compound; system; method; remark; forward barrier on the proposed reaction coordinate, measured from the reactants adsorbed apart from each other [eV]
the reaction AlF* + H* → Al* + HF* on Pt(111); -; rev-vdW-DF2; "this method missed its lab check; no saddle, and the path may rise further; the top lies below the separated reactants or products"; 2.23
reaction Ti(CH3CH(CH3)O)2* + H* → Ti(CH3CH(CH3)O)* + CH3CH(CH3)OH* on Si/Ti-terminated C54-TiSi2(131) (axes a < b < c); -; optB88-vdW//rev-vdW-DF2; "the same calculation in rev-vdW-DF2 missed its lab check; no saddle was found on the path"; 2.20
RuF₅* + Zn* → RuF₄* + ZnF* on Ru(0001) predosed to 15.7 Zn per nm²; slab cell with a surface area of 1.02 nm²; rev-vdW-DF2; "this method missed its lab check on clean surfaces' barriers; an adsorbed state may be short-lived; it may split as it lands; the barrier may be too low, as DFT didn't follow the whole path; no saddle, as the path falls straight to the products"; 0.08